First-principles data

At the vdW-DF-C09 level, the point defect Va_Y[0] in M'-type O4TaY (24-atom simulation cell) shows a total spin magnetic moment of the cell of 3 μB and a maximum site-projected spin moment of 0.495 μB.
According to WC, CaISbSr (P4/mmm) has a theoretical band-gap energy of 0.00 eV.
At the PBEsol level, a C11b Si2W(110) slab (6.8 Å thick) shows a ⟨dNN⟩ of 2.531 Å, a vertical distance between the film's topmost and bottommost nuclei of 4.632 Å and a shortest nearest-neighbor distance of 2.501 Å.
According to r2SCAN+rVV10, the point defect Au_Zn in beryllium zinc selenide BeZnSe2 (I-42d) (1 out of 8) (remark: doubtful) has a total spin magnetic moment of the cell of 0.333 μB and a maximum site-projected spin moment of 0.078 μB.